Computed values

At the rev-vdW-DF2 level, ordered Sn$_{0.9375}$Ge$_{0.0625}$H$_4$ in P1 shows a ρ$_{calc}$ of 2.52 g/cm3 and an energy relative to competing phases of 267 meV/atom.
At the r²SCAN level, ZrV15P64 in C2 shows a ρ$_{calc}$ of 3.52 g/cm3, an energy relative to competing phases of 17 meV/atom and a crystal binding energy relative to isolated atoms of 4.10 eV atom⁻¹.
According to r²SCAN, Zr4O in Pm-3m has a ρ$_{calc}$ of 6.72 g/cm3, an energy relative to competing phases of 35 meV/atom, a crystal binding energy relative to isolated atoms of 6.30 eV atom⁻¹ and a total DOS at the Fermi energy of 0.66 per eV per atom.
At the r²SCAN level, Mg2MnO6W in P-1 shows a ρ$_{calc}$ of 5.69 g/cm3, an energy relative to competing phases of 35 meV/atom and a crystal binding energy relative to isolated atoms of 5.70 eV atom⁻¹.
At the r²SCAN+rVV10 level, copper zinc silicon selenide (Cu$_2$ZnSiSe$_4$) in I$\bar{4}$ shows a ρ$_{calc}$ of 5.34 g/cm3, an energy relative to competing phases of -2 meV/atom and a crystal binding energy relative to isolated atoms of 3.68 eV atom⁻¹. In experiments on Cu2ZnSiSe4 (orthorhombic, Pmn21), the density is 5.25 g/cm³ (calculated from lattice parameters).
At the r²SCAN level, Hf$_3$ZnN in Cmcm shows a ρ$_{calc}$ of 12.56 g/cm3, an energy relative to competing phases of -50 meV/atom, a crystal binding energy relative to isolated atoms of 6.10 eV atom⁻¹ and a total DOS at the Fermi energy of 0.61 per eV per atom.
At the PBEsol level, NiPdTe in Pnma shows a ρ$_{calc}$ of 10.01 g/cm3, an energy relative to competing phases of 1 meV/atom and a total DOS at the Fermi energy of 0.48 per eV per atom.
According to r²SCAN, ScPtAl$_2$ in Cmcm has a ρ$_{calc}$ of 7.06 g/cm3, an energy relative to competing phases of -22 meV/atom, a crystal binding energy relative to isolated atoms of 5.27 eV atom⁻¹ and a total DOS at the Fermi energy of 0.37 per eV per atom.
According to r²SCAN+U, Ca$_5$VO$_6$ in C2/m has a ρ$_{calc}$ of 3.68 g/cm3 and an energy relative to competing phases of 28 meV/atom.
According to optB88-vdW, OsMo7Se16 in Cm has a ρ$_{calc}$ of 6.96 g/cm3 and an energy relative to competing phases of 52 meV/atom.
At the r²SCAN level, CoSn3 in I41/acd shows a ρ$_{calc}$ of 8.19 g/cm3, an energy relative to competing phases of 91 meV/atom, a crystal binding energy relative to isolated atoms of 3.54 eV atom⁻¹ and a total DOS at the Fermi energy of 0.31 per eV per atom.
According to revTPSS, hafnium mononitride (HfN) in P6$_3$/mmc has a ρ$_{calc}$ of 13.81 g/cm3 and a total DOS at the Fermi energy of 0.13 per eV per atom. Measurements on HfN (Fm-3m) find a density of 14 g/cm³ (theoretical density).
At the r²SCAN level, Ba$_2$YAgO$_4$ in P4/mmm shows a ρ$_{calc}$ of 5.51 g/cm3, an energy relative to competing phases of 64 meV/atom and a crystal binding energy relative to isolated atoms of 5.41 eV atom⁻¹.
At the r²SCAN level, Ti$_6$GaSi in P$\bar{6}$m2 shows a ρ$_{calc}$ of 5.06 g/cm3, an energy relative to competing phases of 25 meV/atom, a crystal binding energy relative to isolated atoms of 4.87 eV atom⁻¹ and a total DOS at the Fermi energy of 0.57 per eV per atom.
At the r²SCAN level, stannite Cu2CdSnSe4 in I-42m shows a ρ$_{calc}$ of 5.71 g/cm3, an energy relative to competing phases of 7 meV/atom and a crystal binding energy relative to isolated atoms of 3.23 eV atom⁻¹. In the lab, it shows a density of 5.75 g/cm³ (tetragonal, experimental).
At the PBEsol level, MgZnGe in P4/nmm shows a ρ$_{calc}$ of 5.05 g/cm3, an energy relative to competing phases of 26 meV/atom and a total DOS at the Fermi energy of 0.27 per eV per atom.
At the r²SCAN level, β-Ge3N4 in P63/m shows a ρ$_{calc}$ of 5.27 g/cm3 and a crystal binding energy relative to isolated atoms of 4.56 eV atom⁻¹. Measurements on Ge3N4 (phase not stated) find a density of 5.25 g/cm³ (300 K).
At the r²SCAN level, Sn$_{11}$MoO$_{24}$ in Pmmm shows a ρ$_{calc}$ of 6.84 g/cm3, an energy relative to competing phases of 17 meV/atom and a crystal binding energy relative to isolated atoms of 4.92 eV atom⁻¹.
According to r²SCAN, Mn2GeO4 in Imma has a ρ$_{calc}$ of 5.16 g/cm3, an energy relative to competing phases of 8 meV/atom and a crystal binding energy relative to isolated atoms of 5.01 eV atom⁻¹. In experiments on it, the density is 5.13 g/cm³ (β, modified spinel, X-ray density, quenched from high pressure, X-ray diffraction).
At the r²SCAN+rVV10 level, B$_2$CS in I$\bar{4}$2d shows a ρ$_{calc}$ of 3.10 g/cm3, an energy relative to competing phases of 51 meV/atom and a crystal binding energy relative to isolated atoms of 6.10 eV atom⁻¹.
According to r²SCAN+rVV10, LaGaTe$_2$ in R$\bar{3}$m has a ρ$_{calc}$ of 5.68 g/cm3, an energy relative to competing phases of 156 meV/atom and a crystal binding energy relative to isolated atoms of 4.19 eV atom⁻¹.
At the r²SCAN+U level, Sr$_7$YCu$_8$O$_{16}$ in I4/mmm shows a ρ$_{calc}$ of 5.84 g/cm3, an energy relative to competing phases of 21 meV/atom and a total DOS at the Fermi energy of 0.10 per eV per atom.
At the r²SCAN+rVV10 level, vacancy-ordered double perovskite rubidium hexabromopalladate in Fm$\bar{3}$m shows a ρ$_{calc}$ of 4.59 g/cm3, an energy relative to competing phases of -82 meV/atom and a crystal binding energy relative to isolated atoms of 2.82 eV atom⁻¹.
According to r²SCAN, Ba(AsF$_6$)(BF$_4$) in Pnma has a ρ$_{calc}$ of 3.44 g/cm3, an energy relative to competing phases of -18 meV/atom and a crystal binding energy relative to isolated atoms of 4.61 eV atom⁻¹.